[r²SCAN+rVV10] CsLuGeSe3 [P21/m]: E_f = -1.41 eV per atom
[r²SCAN+rVV10] RbAsTe2 [P1]: E_f = -0.49 eV per atom
[r²SCAN+rVV10] K5CuO2Se [P4/mmm]: E_f = -1.26 eV per atom
[r2SCAN meta-GGA] Sr2Pt4In3Bi [P-4m2]: E_f = -0.75 eV per atom
[r2SCAN meta-GGA] Hf3ZrAl2 [Fmm2]: E_f = -0.32 eV per atom
[r2SCAN meta-GGA] K2In2SnO6 [C2/m]: E_f = -1.86 eV per atom
[r²SCAN+rVV10] Cu4GaTe5 [R3m]: E_f = -0.12 eV per atom
[r²SCAN+U] Li2Cr2SnO6 [Cmce]: E_f = -2.18 eV per atom